Computed values

## IrOsTi3 (space group P4/mmm)
r2SCAN results
shear modulus μ: 121 GPa
elastic modulus: 307 GPa

## NiNbC (space group Pmma)
r2SCAN results
shear modulus μ: 131 GPa
elastic modulus: 334 GPa

## Zr4RuSi4 (space group C2/m), (112) surface
r2SCAN results
surface energy: 1.9 J m⁻²

## Sc2Mg2Se5 (space group C2/m)
r2SCAN+rVV10 results
mass density: 4.37 g/cc
energy above the lowest-energy combination of other phases: 10 meV per atom
atomisation energy per atom: 4.58 eV per atom

## Ir2SnO7 (space group P21/c)
r2SCAN+rVV10 results
mass density: 8.97 g/cc
energy above the lowest-energy combination of other phases: 86 meV per atom
atomisation energy per atom: 4.96 eV per atom

## Co2GaF7 (space group P-1)
r2SCAN+U results
mass density: 4.63 g/cc
energy above the lowest-energy combination of other phases: 26 meV per atom

## CuPd2Ni (space group P4/mmm)
r2SCAN results
net magnetization: 0.4 μB per atom

## Mn3WO6 (space group Pa-3)
r2SCAN+U results
net magnetization after relaxing the spin orientations: 0.00 T
stabilisation of the most favourable collinear or non-collinear magnetic structure with respect to FM: 50 meV per magnetic atom